Simulation summary

r2SCAN+rVV10 predicts that Zr7N8 (C2/m) has a reflectance difference between polarizations at 633 nm of 8 points, an average interband ε2 from 800 to 2500 nm of 18.0, an average C_abs/V of a small sphere in water (λ = 700–1350 nm) of 8.2 μm² per μm³ and an average C_abs/V of a small sphere in water (λ = 400–700 nm) of 31.0 μm² per μm³.
r2SCAN+rVV10 predicts that spinel CuIr2S4 (wavelength: 633, thickness: 10) has a reflectance difference between polarizations at 633 nm of 0 points.
r2SCAN+rVV10 predicts that Ca4InO5 (I4/m) has a reflectance difference between polarizations at 633 nm of 9 points.
r2SCAN+rVV10 predicts that Sr6Nb7O21 (R-3) has a reflectance difference between polarizations at 633 nm of 2 points.
r2SCAN+rVV10 predicts that Ba4LaO5 (I4) has a reflectance difference between polarizations at 633 nm of 1 points.
r2SCAN gives antiperovskite Sc3AlN a reflectance difference between polarizations at 633 nm of 0 points, an average interband ε2 from 800 to 2500 nm of 5.0, an average C_abs/V of a small sphere in water (λ = 700–1350 nm) of 2.37 μm² per μm³ and an average C_abs/V of a small sphere in water (λ = 400–700 nm) of 13.1 μm² per μm³.
r2SCAN predicts that ScHf3N4 (Pm-3m) has a reflectance difference between polarizations at 633 nm of 0 points, an average interband ε2 from 800 to 2500 nm of 3.8, an average C_abs/V of a small sphere in water (λ = 700–1350 nm) of 0.72 μm² per μm³ and an average C_abs/V of a small sphere in water (λ = 400–700 nm) of 65.3 μm² per μm³.
r2SCAN gives Na3Ta12O31 (Pm) a reflectance difference between polarizations at 633 nm of 1 points, an average interband ε2 from 800 to 2500 nm of 0.0, an average C_abs/V of a small sphere in water (λ = 700–1350 nm) of 0.292 μm² per μm³ and an average C_abs/V of a small sphere in water (λ = 400–700 nm) of 0.2 μm² per μm³.
r2SCAN predicts that La5Te7 (C2/m) has a reflectance difference between polarizations at 633 nm of 3 points, an average interband ε2 from 800 to 2500 nm of 2.7, an average C_abs/V of a small sphere in water (λ = 700–1350 nm) of 2.06 μm² per μm³ and an average C_abs/V of a small sphere in water (λ = 400–700 nm) of 4.5 μm² per μm³.
r2SCAN gives ordered Zr0.125Ti0.875N (Fm-3m) a reflectance difference between polarizations at 633 nm of 0 points, an average interband ε2 from 800 to 2500 nm of 8.1, an average C_abs/V of a small sphere in water (λ = 700–1350 nm) of 1.39 μm² per μm³ and an average C_abs/V of a small sphere in water (λ = 400–700 nm) of 46.4 μm² per μm³.
r2SCAN gives YCBr (C2/m) a reflectance difference between polarizations at 633 nm of 82 points.
r2SCAN predicts that NaBaNb2O6 (P4/mmm) has a reflectance difference between polarizations at 633 nm of 0 points and a red-green coordinate a* minus yellow-blue coordinate b* of 24.3.